| compound | space group | theory | VRH shear modulus G [GPa] | VRH Young's modulus [GPa] | elastic tensor component C11 [GPa] | elastic tensor component C12 [GPa] | elastic tensor component C13 [GPa] | elastic tensor component C33 [GPa] |
|---|---|---|---|---|---|---|---|---|
| NiAgCu4 | P-3m1, #164 | EAM (force field) | 29.21 | 80.92 | 159.4 | 91.69 | 84.46 | 229.8 |